First-principles data

Ti3O5(OH)2 (space group C2/m, No. 12) by r²SCAN+rVV10 => theoretical density 3.12 g cm⁻³
BaCuBiP (space group P4/nmm, No. 129) by r²SCAN+rVV10 => theoretical density 6.99 g cm⁻³
La10Ga3Ge3 (space group P-62m, No. 189) by r2SCAN meta-GGA => theoretical density 6.03 g cm⁻³
Sr2Pt3CuSn4 (space group P-4m2, No. 115) by r2SCAN meta-GGA => theoretical density 9.39 g cm⁻³
Sr2ScWO6 (space group P21/c, No. 14) by r²SCAN+U => theoretical density 6.40 g cm⁻³
ScPd4 (space group Imma, No. 74) by r2SCAN meta-GGA => theoretical density 9.89 g cm⁻³
TiCr2B2 (space group I4/mmm, No. 139) by r2SCAN meta-GGA (remark: elastically unstable) => theoretical density 5.81 g cm⁻³
Ga8Al3 (space group C2/m, No. 12) by r2SCAN meta-GGA => theoretical density 5.64 g cm⁻³
Mg5Zn2 (space group C2/c, No. 15) by r2SCAN meta-GGA (remark: elastically unstable) => theoretical density 2.96 g cm⁻³
Ni(HSeO3)2·4H2O (space group C2/c, No. 15) by r²SCAN+U+rVV10 (remark: elastically unstable) => theoretical density 2.76 g cm⁻³
Mg2Zn3Ga4 (space group Fmmm, No. 69) by r2SCAN meta-GGA => theoretical density 5.66 g cm⁻³
Mg5Zn2Al (space group P63/mmc, No. 194) by r2SCAN meta-GGA => theoretical density 2.82 g cm⁻³